{"formula": "orthorhombic SrAgIn", "sg": "Imm2", "case": "-1.5% isotropic strain within the (001) plane", "xc": "DFT-PBEsol", "density of states within about 0.2 eV of the Fermi level [states/eV per atom]": 0.594, "energy relative to the unstrained cell [meV/atom]": 2.751, "mean in-plane stress, positive in tension [GPa]": -1.039}
{"formula": "tetragonal ordered Ta0.75Nb0.25Rh", "sg": "I4/mmm", "xc": "DFT-r2SCAN", "density of states within about 0.2 eV of the Fermi level [states/eV per atom]": 0.749}
{"formula": "tetragonal Ti2Ge", "sg": "I4/mmm", "xc": "rVV10", "density of states within about 0.2 eV of the Fermi level [states/eV per atom]": 0.978}
{"formula": "tetragonal SrCa2Cu", "sg": "P4mm", "xc": "DFT (LDA)", "density of states within about 0.2 eV of the Fermi level [states/eV per atom]": 0.916, "mean Fermi velocity [10⁵ m/s]": 3.258}